formula & symmetry & functional & remark & result \\
\hline
Ag$_2$CuPO$_4$ & P4/nmm, tetragonal & r²SCAN+rVV10 & the magnetic order is undecided & largest atomic moment 0.11 μB; magnetisation 0.01 T; size of the spin polarisation at Fermi level 72 % \\
CrTiF8 (chromium titanium fluoride) & P-1, No. 2 & r²SCAN+U+rVV10 & - & formation energy -3.09 eV per atom \\
MnZr$_3$N$_5$ & Cm, monoclinic & DFT (r2SCAN) & - & volume 13.4 Å³ per atom \\
SnNb$_2$O$_5$ & C2/m, monoclinic & r²SCAN+rVV10 & the magnetic order is undecided & largest atomic moment 0.32 μB; magnetisation 0.01 T; size of the spin polarisation at Fermi level 20 %; lead of parallel spins over the best other order 0.0 meV per magnetic atom \\